reaction of adsorbed AlCl with adsorbed H to form adsorbed Al and adsorbed HCl on Al-terminated Al3Ti(110) by harmonic transition-state theory on rev-vdW-DF2 (remark: this method missed its lab check on barriers) -> log₁₀(k1/s⁻¹), forward step, per site with θ = 1 for each adsorbed reactant, T = 200 °C -6.5, log₁₀(k1/s⁻¹), forward step, per site with θ = 1 for each adsorbed reactant, T = 300 °C -3.0, log₁₀(k1/s⁻¹), forward step, per site with θ = 1 for each adsorbed reactant, T = 400 °C -0.5, log10 of the reverse rate constant in s⁻¹ at 300 °C, per site at unit coverages 9.7
reaction AlH(MeCp)* → Al(MeCp)* + H* on Al/Sc-terminated Al3Sc(111) by rev-vdW-DF2 -> breaking Al-H bond distance at the TS 2.00 angstrom, ν‡ (magnitude of the imaginary frequency, fixed slab) 311 cm⁻¹, net adsorbate charge at the transition state from Bader analysis -0.45 e, change in forward activation energy on including zero-point energy -0.07 eV
amorphous In-Ga-Zn oxide (In:Ga:Zn = 1:1:2), O atom (neighbours Zn at 1.99 Å (which has 5 O), In at 2.15 Å (6 O), In at 2.16 Å (5 O); 3.19 Å from the defect) at an O vacancy holding one H (charge 0; as H on metal; the missing O was bonded to 1 In, 1 Ga and 2 Zn; nearest metals In at 2.0 Å, In at 2.0 Å, Zn at 2.1 Å, Ga at 2.6 Å and Zn at 3.3 Å) by LAK on r2SCAN geometries (remark: a learned potential made the glass; it may ionize in a larger cell; this form is never the stable one in HSE06) -> site-projected s spin magnetisation (PAW sphere) 0.005 electrons, p-orbital spin population in the atom's PAW sphere 0.040 electrons
an isolated pair of neutral Y and Ir atoms, lowest electronic state found, relative to the separate atoms by scalar-relativistic CCSD(T) (remark: not checked against measurements; less sure, as one determinant describes the pair poorly) -> interaction energy ΔE_int at 0.8 Å 634.5 eV
monolayer PtSe2 on monolayer HfS2 (parallel, AbC BcA stacking), stacking listed bottom to top, anions in uppercase, layers strained to a common in-plane lattice constant by rev-vdW-DF2 (remark: not checked against measurements) -> E_VBM − E_vac (top side) -5.750 eV, conduction band edge Ec relative to the vacuum level on the upper side -5.257 eV
1T-SnS2 monolayer, free-standing, with one top-side S point vacancy and one Pd atom by r2SCAN+rVV10 (remark: this method missed its lab check) -> E_sheet + E_free atom − E_sheet+atom at the most stable site 4.73 eV, transition-state energy for penetration relative to the free atom -3.20 eV, relative energy of the deepest site (zero: Pd atom in its bulk) -0.29 eV, energy relative to bulk Pd at the transition state for passing through 1.24 eV, energy relative to an adatom on the pristine sheet at its deepest site -1.14 eV, energy of the penetration transition state referenced to the adatom on the pristine sheet 0.39 eV
ZrO2 with the monoclinic P21/c structure, Sc acceptors on 6.25% of the cation sublattice, O-site vacancies (1.56%) providing charge compensation, 0% biaxial strain relative to the polar phase's (001) plane, lowest-energy orientation for this phase, one Zr30Sc2O63 SQS cell by r2SCAN+rVV10 -> Born effective charge Z* of Sc (average) 3.90 e, Born effective charge Z* of Zr (average) 5.27 e, Born effective charge Z* of O (average) -2.63 e
the gas-phase dissociative ionization e⁻ + GeH(OMe) → GeH⁺ + OCH3 + 2 e⁻ by PBE0-D3(BJ)//ωB97X-D3(BJ) (remark: not checked against measurements) -> 0 K thermochemical threshold energy 11.45 eV
β-Ga2O3 (space group C2/m), F on O's site next to N on O's site, charge +1, spin 1/2, on the O site with 3 Ga at a mean 1.91 Å and the O site with 3 Ga at a mean 1.87 Å, about C1 symmetry, nucleus: Ga with 4 O at 1.83 to 1.89 Å, 3.41 Å from the atom with the most spin by HSE06 (remark: the isotropic part lacks core polarization) -> isotropic hyperfine parameter a(⁶⁹Ga) -6.46 MHz, b(⁶⁹Ga) (axial hf term, A∥ = a + 2b) 0.40 MHz
structurally distorted (100)-oriented cubic TaN with a bare surface, surface Ta atom (bonded to 5 N, and to O of the adsorbate; 0.6 Å below the adsorbate-free surface's top heavy atom; one of 2 alike) beside reacted HCOOH (split into CHO2 (on Ta) and H (on N)), at a coverage of 0.65/nm² by RPBE ΔSCF on r2SCAN+rVV10 geometries (remark: its lab check passed, but had no case like this; the thin slab distorts; the surface is metastable, as it has a lower form; the slab is probably too thin, so it may be 0.4 eV off; other products may be lower) -> binding energy offset of the tantalum 4f7/2 photoemission peak from the substrate's own peak 0.00 eV
gaseous SnHBr, name: bromohydridotin by binary-encounter-Bethe (BEB) theory on Hartree-Fock orbitals with an ωB97M-V threshold (remark: not checked against measurements) -> total ionization cross section at an incident electron energy of 10 eV 0.223 Å², total ionization cross section at an incident electron energy of 12 eV 0.985 Å², total ionization cross section at an incident electron energy of 15 eV 2.80 Å², total ionization cross section at an incident electron energy of 20 eV 5.21 Å², total ionization cross section at an incident electron energy of 30 eV 7.79 Å², total ionization cross section at an incident electron energy of 50 eV 9.12 Å²
splitting of CHOH* into CH* and OH* on the RuAl(100) surface with aluminum as the outermost layer by harmonic transition-state theory on RPBE//rev-vdW-DF2 -> log10 k_fwd (s⁻¹) at 200 °C 12.9, log10 k_fwd (s⁻¹) at 300 °C 13.0, log10 k_fwd (s⁻¹) at 400 °C 13.0, log10 of the reverse rate constant in s⁻¹ at 300 °C, per site at unit coverages -1.5